DFT results

Cs2PdBr2F4 (I4/mmm, no. 139) by r2SCAN+rVV10 shifted to the HSE06 gap -> refractive index at 589 nm 3.91
Sb(0001) on BaO-ended BaZrO3(001) (cubic perovskite structure) by r2SCAN+rVV10 (remark: this method failed a lab check: a work of adhesion's change between two substrates) -> contact angle 73 degrees